| crystal | space group | case | method | result |
|---|---|---|---|---|
| Co2PdAl3 | P4/mmm | - | HSE12s | computed energy gap 0.0 eV |
| SrHfO₃ | No. 63 | barium on the strontium site (BaSr) (8-fold site), site fraction 1/8 | r²SCAN+SOC | substitutional energy 0.1 eV |
| ZrIrP (10-10) surface | No. 189 | 11.0 Å thin film | r²SCAN | density of states N(E) averaged over approximately EF ± 0.2 eV 0.369 states/eV per atom |
| Heusler ScCu2Ga | Fm-3m | W substituting for Sc, 1 in 8 | rev-vdW-DF2 | density of states N(E) averaged over approximately EF ± 0.4 eV 0.309 states/eV per atom |